Calculated properties

With r²SCAN, we obtain for hydrogen interstitial (H_i) in low-density amorphous InGaZnO₄, density 4.75 g/cc (sample #1 (168 atoms), Fermi level at the CBM, relative to ½H₂) (remark: a learned potential made the glass; not checked against measurements) a formation energy of the energetically most favourable site, charge +1 of -0.84 eV and a lowest formation energy over sites at charge -1, considering only hydride configurations at -1 of 0.31 eV. With DD-PBE0, we obtain for hydrogen interstitial (H_i) in a-In-Ga-Zn-O with In:Ga:Zn = 2:1:2 (sample #5 (161 atoms), Fermi level at the CBM, relative to ½H₂) (remark: a learned potential made the glass; not checked against measurements; includes a lasting rearrangement of the glass) a minimum E_form over sites (q = -1, hydroxyl next to 2 trapped electrons) of 0.09 eV. Calculations on V_O defect in amorphous In-Zn oxide, In/Zn = 2/1 (sample #8 (168 atoms), Fermi level at the CBM, relative to ½O₂) with HISS (remark: a learned potential made the glass; not checked against measurements) yield a formation energy of the energetically most favourable site, charge +2 of 2.27 eV and a formation energy of the energetically most favourable site, charge 0 of 2.94 eV. Calculations on hydrogen interstitial (H_i) in a-In-Ga-Zn-O with In:Ga:Zn = 2:2:1 (sample #4 (168 atoms), Fermi level at the CBM, relative to ½H₂) with r²SCAN (remark: a learned potential made the glass; not checked against measurements) yield a formation energy of the energetically most favourable site, charge +1 of -1.15 eV and a lowest formation energy over sites at charge -1, considering only hydride configurations at -1 of 0.48 eV. Calculations on interstitial H in amorphous In-Zn oxide (In:Zn = 1:1) (mean over samples, Fermi level at the conduction band minimum, against ½H2) with HISS (remark: a learned potential made the glass; not checked against measurements) yield a formation energy of the energetically most favourable site, charge +1 of -1.10 eV and a lowest formation energy over sites at charge -1, considering only hydride configurations at -1 of 0.46 eV. Calculations on interstitial H in amorphous Ga-Zn oxide (Ga:Zn = 1:2) (156-atom sample no. 3, Fermi level at the conduction band minimum, against ½H2) with HISS (remark: a learned potential made the glass; not checked against measurements) yield a formation energy of the energetically most favourable site, charge +1 of -0.83 eV and a lowest formation energy over sites at charge -1, considering only hydride configurations at -1 of -0.21 eV. With DD-PBE0, we obtain for H interstitial in amorphous Ga-Zn-O (Ga:Zn = 5:1) (sample #7 (174 atoms), Fermi level at the CBM, relative to ½H₂) (remark: a learned potential made the glass; not checked against measurements) a formation energy of the energetically most favourable site, charge +1 of 0.50 eV and a lowest formation energy over sites at charge -1, considering only hydride configurations at -1 of 0.00 eV. With DD-PBE0, we obtain for an O vacancy in amorphous In2O3 (180-atom sample no. 6, Fermi level at the conduction band minimum, against ½O2) (remark: a learned potential made the glass; not checked against measurements) a formation energy of the energetically most favourable site, charge 0 of 2.43 eV. Calculations on interstitial H in amorphous In-Ga-Zn oxide (In:Ga:Zn = 10:1:1) (177-atom sample no. 3, Fermi level at the conduction band minimum, against ½H2) with r²SCAN (remark: a learned potential made the glass; not checked against measurements; the trap may ionise in a larger cell) yield a minimum E_form over sites (q = -1, hydroxyl next to 2 trapped electrons) of 0.81 eV. Calculations on amorphous Ga₂O₃ containing an H_i defect (sample #2 (180 atoms), Fermi level at the CBM, relative to ½H₂) with HISS (remark: a learned potential made the glass; not checked against measurements; includes a lasting rearrangement of the glass) yield a minimum E_form over sites (q = -1, hydroxyl next to 2 trapped electrons) of -0.20 eV. With DD-PBE0, we obtain for hydrogen interstitial (H_i) in a-In-Ga-Zn-O with In:Ga:Zn = 1:3:2 (sample #6 (168 atoms), Fermi level at the CBM, relative to ½H₂) (remark: a learned potential made the glass; not checked against measurements) a formation energy of the energetically most favourable site, charge +1 of -0.04 eV, a lowest formation energy over sites at charge -1, considering only hydride configurations at -1 of -0.02 eV and a minimum E_form over sites (q = -1, hydroxyl next to 2 trapped electrons) of -0.35 eV. With DD-PBE0, we obtain for interstitial H in amorphous In-Zn oxide (In:Zn = 1:3) (153-atom sample no. 6, Fermi level at the conduction band minimum, against ½H2) (remark: a learned potential made the glass; not checked against measurements) a formation energy of the energetically most favourable site, charge +1 of -1.18 eV and a lowest formation energy over sites at charge -1, considering only hydride configurations at -1 of 0.72 eV. Calculations on hydrogen interstitial (H_i) in a-In-Ga-Zn-O with In:Ga:Zn = 1:1:2 (sample #1 (162 atoms), Fermi level at the CBM, relative to ½H₂) with HSE06 (remark: a learned potential made the glass; not checked against measurements; includes a lasting rearrangement of the glass) yield a minimum E_form over sites (q = -1, hydroxyl next to 2 trapped electrons) of -0.09 eV. Calculations on hydrogen interstitial (H_i) in a-In-Ga-Zn-O with In:Ga:Zn = 2:1:3 (sample #2 (162 atoms), Fermi level at the CBM, relative to ½H₂) with r²SCAN (remark: a learned potential made the glass; not checked against measurements) yield a formation energy of the energetically most favourable site, charge +1 of -1.47 eV and a lowest formation energy over sites at charge -1, considering only hydride configurations at -1 of 0.72 eV. Calculations on H interstitial in amorphous Ga-Zn-O (Ga:Zn = 1:1) (sample #4 (162 atoms), Fermi level at the CBM, relative to ½H₂) with HSE06 (remark: a learned potential made the glass; not checked against measurements; includes a lasting rearrangement of the glass) yield a minimum E_form over sites (q = -1, hydroxyl next to 2 trapped electrons) of 0.18 eV. Calculations on hydrogen interstitial (H_i) in a-In-Ga-Zn-O with In:Ga:Zn = 5:1:6 (sample #2 (162 atoms), Fermi level at the CBM, relative to ½H₂) with r²SCAN (remark: a learned potential made the glass; not checked against measurements; the trap may ionise in a larger cell; includes a lasting rearrangement of the glass) yield a minimum E_form over sites (q = -1, hydroxyl next to 2 trapped electrons) of 0.02 eV.